Simulation summary

formula; symmetry; functional; highest polar longitudinal optical phonon frequency [cm⁻¹]
Ba2BiO4; C2, No. 5; r²SCAN; 554
AuCoS2; R-3m, No. 166; r²SCAN; 430
orthorhombic sodium fluoroborate; -; r²SCAN; 1182
MoO5P; Cc, No. 9; r2SCAN+U and HSE06; 1185
CsNiPdF5; Imma; r2SCAN+U and HSE06; 585
Cd2P2Se6 (cadmium phosphorus triselenide); R-3, No. 148; r2SCAN and r2SCAN+rVV10; 448
NiPd3S4; P4_2/m, No. 84; r²SCAN; 390
ordered In0.5Ga0.5F3; R-3, No. 148; r²SCAN; 633